First-principles data

TASK run on C on Si's site near the interface of nitrided SiO2 on 4H-SiC(11-20), 3.7 Å into the 4H-SiC from interface 1, at a site bonded to 4 C (remark: one site in one model; one charge is only metastable; the same calculation in HSE06 missed its lab check) finished: transition level above valence band of 4H-SiC (+1/0) = -0.19 eV, transition level above valence band of 4H-SiC (-1/-2) = 3.15 eV